[DFT-HSE06] Ga₄MoVTa (space group I-4m2): volume = 15.1 Å³ per atom
[DFT-PBEsol] Ni₄FeMn₃ (space group P2/m): net moment = 2.00 μB per atom
[DFT-HSE06] Pb₂BaTe₂Se (space group Immm): computed smallest direct gap = 1.857 eV
[PET-OMat-S (machine-learned potential)] Pt₇Mn (space group I4/mmm), +1.5% uniaxial strain along [001]: volume = 15.5 Å³ per atom